DFT results

Zr-doped wurtzite Al0.75Sc0.25N with Zr on 6.25% of cation sites and charge-compensating vacancies on 2.08% of cation sites, zero stress, one Al32Sc12Zr3N48 SQS supercell, best unconstrained minimum-energy path found for switching 48 f.u. by GGA-PBEsol (remark: not checked against measurements) => switching barrier 46.7 meV per formula unit